Crystal; Symmetry; System; Theory; Remark; Result
ZnRu₂La₅; Fmmm; neutral interstitial N atom, 32 atoms per supercell; DFT-PBEsol; doubtful: it relaxed to a cell whose proportions differ from the given one's by over 8%; density of states within about 0.4 eV of the Fermi level 0.884 states/eV per atom
Ca2La3Sn3; P63/mcm; neutral Ca vacancy, 32-atom cell, from the pure elements; DFT-HSE06; doubtful: it includes the strain energy of another functional's geometry; formation energy 1.64 eV
Ni₆Sc₄SiGe; P3̄m1; -; TM; doubtful: it includes the strain energy of another functional's geometry; formation energy -0.72 eV/atom
Hg2ZnTe3; I-4m2; Sb substituting for Te (next to 4 Hg), 1 in 15; DFT-r2SCAN; -; substitution energy 1.07 eV
ZnCd₃STe₃; Amm2; neutral Zn on the S site, 32 atoms per supercell; DD-RSH-CAM; -; "theoretical widest gap near the Fermi level 0.965 eV; theoretical gap between filled and empty levels 0.965 eV"
Al₂Ga₅InN₈; C222; -; HISS; -; "theoretical widest gap near the Fermi level 3.877 eV; theoretical gap between filled and empty levels 3.877 eV"
CdLiRb₂F₆; Fm3̄m; neutral interstitial Rb, 40-atom supercell, referenced to the pure elements; DFT (LDA); doubtful: it includes the strain energy of another functional's geometry; formation energy -2.41 eV
Zn₇CdO₈; P3m1; neutral vacant Zn site (site 6 of 7), 64 atoms per supercell; DFT-PBEsol; doubtful: the moment doesn't fit the electron count, so bands are partly filled on this k-mesh; "net spin moment of the cell 1.374 μB; largest spin moment on one atom 0.288 μB"
(100) In₂PdRhLa surface; P4/nmm; t_film = 4.5 Å; DFT-HSE06; -; density of states within about 0.2 eV of the Fermi level 0.464 states/eV per atom
WMo3N2; P-4m2; neutral Mo vacancy (site 2 of 3), 24-atom cell; rev-vdW-DF2; -; density of states within about 0.4 eV of the Fermi level 0.545 states/eV per atom
SnCuAg₂; P4/mmm; -; DFT-r2SCAN; -; density of states within about 0.4 eV of the Fermi level 0.280 states/eV per atom
titanium orthosilicate; P4̄2₁m; neutral Ti on the Si site, 48-atom supercell, referenced to the pure elements; DFT-HSE06; -; formation energy -1.43 eV